Computed values

## Ti3Cu2Al4 [C2/m]
DFT (r2SCAN) results
ΔHf: -0.39 eV per atom

## MnFe₂Pt₈ [C2/m, #12]
DFT (LDA) results
remark: doubtful: it includes the strain energy of another functional's geometry
ΔHf: -0.11 eV per atom

## SrPd₂Si₂ [I4/mmm, #139]
hybrid DFT (HSE06) results
remark: doubtful: it includes the strain energy of another functional's geometry
ΔHf: -0.80 eV per atom

## K₄CdP₂ [R3̄m, #166]
SCAN+rVV10 results
ΔHf: -0.45 eV per atom

## SnGe₄ [I4₁/a, #88]
SevenNet-l3i5 (machine-learned potential) results
ΔHf: 0.01 eV per atom

## Sn₄Te₅ [P3̄m1, #164]
r2SCAN+rVV10 results
ΔHf: -0.26 eV per atom

## Bi8Te3SeS2 [Pm]
rev-vdW-DF2 results
ΔHf: -0.24 eV per atom

## Ca₃MgAg₂ [P4/mmm, #123]
hybrid DFT (HSE06) results
remark: doubtful: it includes the strain energy of another functional's geometry
ΔHf: -0.19 eV per atom